Calculated properties

crystal, symmetry, system, theory, remark, result
Mo₃S₄SeTe, "Cm, no. 8", "Br incorporated on the S sublattice (site 1 of 4), 1/20 substitution", r2SCAN+rVV10, -, ΔE_sub 1.62 eV
Ge2BiSbTe5, Cm, "(010) surface, 12.3 Å film", TPSS, -, electron affinity (EA) 3.96 eV
fluorite-type cobalt disilicide, -, "(111) facet, thickness t = 15.3 Å", PET-OMat-S (machine-learned potential), -, E_surf 1.28 J/m^2
Cu2ZnSnS4, I-4, "neutral Cu vacancy (site 2 of 2), 32-atom cell, from the pure elements", PET-OMat-S (machine-learned potential), -, formation enthalpy 0.64 eV
CaMnCoP2, I-4m2, "(100) surface, 5.7 Å film", PW91, doubtful, electronic DOS in a window of about ±0.2 eV centered on the Fermi energy 0.850 states/eV per atom
Ni2AlO4, I41/amd, -, DFT (LDA), not the ground state, largest atomic spin magnetic moment 1.223 Bohr magnetons
L10 NiPt, -, "(101) facet, thickness t = 4.3 Å", CHGNet 0.3.0 (machine-learned potential), -, E_surf 1.33 J/m^2
GeSiO₄, "C222₁, no. 20", -, DFT (r2SCAN), -, unit cell dimension a 7.034 Å; lattice constant b 7.042 Å; lattice constant c 6.940 Å
KNaLi2Se2, P4mm, "P substituting for Se (site 1 of 2), under +1% of biaxial strain in the (001) plane, 12.5% P", hybrid DFT (HSE06), -, calculated widest band gap in the vicinity of the Fermi level 1.895 eV; calculated HOMO-LUMO gap 0.000 eV; total magnetization of the cell 1 Bohr magnetons; largest atomic spin magnetic moment 0.327 Bohr magnetons
CdZn₄SSe₄, "Imm2, no. 44", "(100) facet, thickness t = 6.0 Å", DFT (PBEsol), -, E_surf 0.44 J/m^2
delafossite PtCoO₂, -, -, PW91, -, electronic DOS in a window of about ±0.2 eV centered on the Fermi energy 0.172 states/eV per atom; average v_F 6.149 10⁵ m/s
GeYSbTe4, -, sheet, DFT (LDA), doubtful, electron affinity (EA) 5.50 eV